Computed values

| crystal | space group | functional | volume [Å³/atom] |
|---|---|---|---|
| cubic Pd₇Zn | Fm3̄m | r2SCAN meta-GGA | 15 |